Within r²SCAN, GdPd4 (I4/m) (remark: the magnetic order is undecided) is found to have a magnetization M of 1.43 μB per atom.
Within r²SCAN, Mn2Co4GaSi (P4/mmm, No. 123) is found to have a magnetization M of 1.14 μB per atom.
Within r²SCAN+rVV10, HgB2S4 (I-4, No. 82) is found to have a magnetization M of 0.00 μB per atom.
NaEuSe2 (R-3m, No. 166) was studied in r²SCAN (remark: the magnetic order is undecided), where its magnetization M equals 1.50 μB per atom.
Within r²SCAN, Ba2MgFeO6 (Fm-3m) is found to have a magnetization M of 0.20 μB per atom.
Within r²SCAN, K2PH2 (Cm, No. 8) is found to have a magnetization M of 0.00 μB per atom.
Within r²SCAN, CsF (F-43m, No. 216) is found to have a magnetization M of 0.00 μB per atom.
Within r²SCAN, MoB (Pnma, No. 62) is found to have a magnetization M of 0.00 μB per atom.
HfIrBe (Pnma, No. 62) was studied in GGA-PBE, where its magnetization M equals 0.00 μB per atom.
AlSbO4 (P2/c, No. 13) was studied in r²SCAN, where its magnetization M equals 0.00 μB per atom.
NaTl2SbCl6 (Fm-3m) was studied in HSEsol, where its magnetization M equals 0.00 μB per atom.
BaZn2(PO4)2 (P-3, No. 147) was studied in r²SCAN, where its magnetization M equals 0.00 μB per atom.